With HSE06 on r²SCAN+rVV10 geometries, we obtain for tetragonal (P42/nmc) ZrO₂ doped with 6.25 at.% Ti (cation basis) (film constrained in plane to the (111) net of the polar phase, biaxially strained by -1%, own lowest-energy orientation, alloy modeled by one Zr₃₀Ti₂O₆₄ SQS) (remark: the same calculation in r2SCAN+rVV10 missed its lab check) a ΔE relative to the polar Pca2_1 film of 12.3 meV per formula unit.